Computed values

## GaAl2N3 (space group Cm), neutral H interstitial, 24-atom cell, from the pure elements
LDA results
remark: doubtful: it includes the strain energy of another functional's geometry
formation enthalpy: 2.9 eV

## Ni2GeSi (space group Pmn21)
PET-OMat-S (machine-learned potential) results
bulk modulus: 148 GPa

## Rb2PdAgF6 (space group I4/mmm), neutral fluorine vacancy defect (VF), 30-atom cell
rev-vdW-DF2 results
DOS near E_F (about ±0.4 eV): 0.224 states/eV per atom

## ordered InAl0.5Ga0.5O3 (space group R3), neutral antisite gallium on the indium sublattice (GaIn) (site 1 of 2), 40-atom cell, from the pure elements
GGA-PBEsol results
remark: doubtful: it includes the strain energy of another functional's geometry
formation enthalpy: -0.5 eV

## Cd2HgSSe2 (space group Imm2)
PET-OMAD-S (machine-learned potential) results
bulk modulus: 54 GPa

## ordered In0.5Ga0.5Se (space group R3m), isolated sheet, 2 layers
r2SCAN+D3(BJ) results
remark: doubtful
VBM depth below vacuum: 5.6 eV

## zinc-blende SnC(110) surface, 8.9 Å film, hydrogen-capped
GGA-PBE results
VBM depth below vacuum: 4.5 eV

## TiO2(001) surface (space group Pnma), 13.6 Å film
GGA-PBE results
mean nearest-neighbour (NN) spacing: 1.852 Å
z_max − z_min of the slab's atomic positions: 12.24 Å
shortest nearest-neighbor distance: 1.793 Å

## Ga(010) surface (space group Cmce), 15.3 Å film
PET-OMat-S (machine-learned potential) results
surface energy per unit area: 0.7 J m⁻²
experiment: Ga (Cmce): mean surface energy 0.77 J/m² (293 K)

## ordered Ta0.25Nb0.75N (space group Pmm2), neutral niobium vacancy defect (VNb) (site 2 of 3), 32-atom cell, from the pure elements
GGA-PBEsol results
formation enthalpy: 2.1 eV

## LaMnAs(100) surface (space group P4/nmm), 10.0 Å film
GGA-PBEsol results
DOS near E_F (about ±0.2 eV): 0.892 states/eV per atom
spin polarization P close to the Fermi level: -22.36 %
largest single-site spin moment (m_max): 2.364 μ_B

## ordered Ge0.5Si2.5N4 (space group R-3m), neutral nitrogen vacancy defect (VN) (next to 1 Ge and 3 Si), 28-atom cell
GGA-PBE results
average displacement of first-nearest-neighbor atoms away from the defect site: -0.014 Å
maximum change in position of a host atom: 0.230 Å

## InBiGaAlSb4(100) surface (space group I-4), 9.6 Å film
HSE03 results
remark: doubtful: the cell's symmetry or starting geometry may have kept it from a lower structure
VBM depth below vacuum: 4.6 eV

## MnCoPtNi(110) surface (space group Pmm2), 8.5 Å film
GGA-PBEsol results
electron work function: 5.0 eV

## L12 PtNi3 (space group Pm-3m), Ag substituting for Pt, 1 in 8
GGA-PBE results
substitutional energy: 1.1 eV

## AgCuCl2(11-20) surface (space group P3m1), 3.9 Å film
HSE results
VBM depth below vacuum: 6.2 eV

## Ga3AsSb2 (space group Imm2), silicon incorporated on the gallium sublattice (SiGa) (next to 2 As and 2 Sb), 1 in 15
GGA-PBEsol results
a-axis length: 4.256 Å
lattice constant b: 12.66 Å
lattice parameter c: 5.945 Å
avg. dopant–NN distance (4 neighbors): 2.534 Å
per-atom volume change ΔV/V_0: 0.225 %

## In2AlN3 (space group Cm)
GGA-PBE results
a-axis length: 12.64 Å
lattice constant b: 3.403 Å
lattice parameter c: 8.099 Å
mass density: 5.888 g/cm³
mean nearest-neighbour (NN) spacing: 2.017 Å
β (conventional cell): 104.8 degrees

## Hf3CN2 (space group P-3m1), (10-10) surface, 5.6 Å film
GGA-PBE results
electron work function: 3.9 eV

## MgLiBi(110) surface (space group F-43m), 4.6 Å film
PBE+D3(BJ) results
remark: doubtful: the cells may differ in a second way, such as a distortion that only some of them made, so their differences needn't come from the stated change
VBM depth below vacuum: 4.2 eV

## PtGa4 (space group Ccce)
r²SCAN results
remark: doubtful
DOS near E_F (about ±0.2 eV): 0.327 states/eV per atom

## MoSiC2 (space group P3m1), (11-20) surface, 7.7 Å film
r²SCAN results
electron work function: 4.6 eV

## IrSi(001) surface (space group P213), 7.1 Å film
GGA-PBE results
remark: doubtful: it includes the strain energy of another functional's geometry
surface energy per unit area: 1.3 J m⁻²

## CoWP(001) surface (space group Pnma), 10.0 Å film
GGA-PBEsol results
surface energy per unit area: 2.8 J m⁻²

## Zr2Ti3N5 (space group R-3m), V substituting for Ti (site 1 of 2), 1 in 12
r²SCAN results
substitutional energy: 1.7 eV

## ordered Zr1.5Hf1.5N4 (space group Imm2), neutral zirconium vacancy defect (VZr) (6-fold site), 28-atom cell, from the pure elements
GGA-PBE results
formation enthalpy: 10.9 eV

## ordered HfTa0.5Nb0.5C2 (space group C2/m)
PET-OMat-S (machine-learned potential) results
bulk modulus: 263 GPa

## ordered Ga0.8Al0.2P (space group Imm2)
GGA-PBE results
atomic volume: 21 Å^3/atom

## In5P3As2 (space group I-4m2)
GGA-PBE results
remark: doubtful: the gap is so narrow that the bands may be inverted
conduction-band effective mass: 0.02 m_e

## α-Ge(001) surface, 17.3 Å film, hydrogen-capped
GGA-PBE results
nucleus-to-nucleus film thickness excluding hydrogen atoms: 15.71 Å
shortest distance between non-H atoms: 2.472 Å

## Mg3ZnCd2S3Se3 (space group P31m)
HSE06@PBE results
computed VBM–CBM gap: 2.6 eV

## PbGeSSe (space group Pmn21)
GGA-PBEsol results
a-axis length: 4.024 Å
lattice constant b: 11.55 Å
lattice parameter c: 4.111 Å
mass density: 6.795 g/cm³
mean nearest-neighbour (NN) spacing: 2.687 Å
shortest nearest-neighbor distance: 2.618 Å